amorphous multicomponent oxide with In, Ga and Zn cations in a mole ratio of 10:1:1, In atom (bonded to 6 O at 2.10 to 2.41 Å), defect-free, melt-quenched sample 3 | r2SCAN (remark: such values missed their lab check, which had only other elements; a learned potential made the glass) | quadrupole coupling constant C_Q of ¹¹⁵In: 234 MHz | asymmetry parameter η of the electric field gradient tensor: 0.68
amorphous multicomponent oxide with In, Ga and Zn cations in a mole ratio of 4:1:1, In atom (bonded to 5 O; to 6 O without the defect; 2.65 Å from the defect) at an O vacancy (charge +2; the missing O was bonded to 3 In and 1 Zn; nearest metals In at 2.4 Å, In at 2.6 Å, Zn at 2.6 Å, In at 2.7 Å and In at 3.3 Å) | LAK on r²SCAN geometries (remark: such values missed their lab check, which had only other elements; a learned potential made the glass) | quadrupole coupling constant C_Q of ¹¹⁵In: 222 MHz